Formula & Case & Method & Remark & Result \\
\hline
pristine rutile SnO₂(110) & surface Sn atom (bonded to 5 O, and to F of the adsorbate; 1.4 Å below the adsorbate-free surface's top heavy atom) beside reacted MoF6 (split into F5Mo (on O and Sn) and F (on Sn)), adsorption density 0.78 nm⁻² & r²SCAN ΔSCF on r²SCAN+rVV10 geometries & its lab check passed, but had no case like this; other products may be lower & Sn 3d5/2 core-level shift with respect to the substrate line 0.08 eV; initial-state component of the Sn 3d5/2 binding energy shift with respect to the substrate line -0.19 eV; final-state relaxation term in BE(Sn 3d5/2) − BE(substrate Sn 3d5/2) 0.27 eV \\
dehydrated amorphous SiO₂ with strained, exposed Si sites and 1.4 free OH/nm² & Sn atom (bonded to 4 N, and to O of the surface) of intact adsorbed Sn(NMe2)4, adsorption density 0.69 nm⁻² & PBEsol ΔSCF on r²SCAN+rVV10 geometries & not checked against measurements; one small patch, and a learned potential made the glass; the surface is metastable, as it has a lower form & Sn 3d5/2 CLS relative to Sn with 4 N neighbors in gaseous Sn(N(CH3)2)4 1.27 eV \\